Computed values

Q: What does PBE give for a neutral Sn vacancy in SnSi4C5 (R3m) (40-atom cell)?
A: The mean outward NN displacement Δr around the defect is -0.017 angstrom and the largest atomic shift in the host crystal is 0.175 angstrom.

Task: estimate the PBE+D3(BJ) result for a neutral tellurium vacancy defect (Vac_Te) (site 1 of 3) in monoclinic As₂Te₃ (C2/m, No. 12) (30-atom cell).
Answer: mean outward NN displacement Δr around the defect 0.052 angstrom and largest atomic shift in the host crystal 0.105 angstrom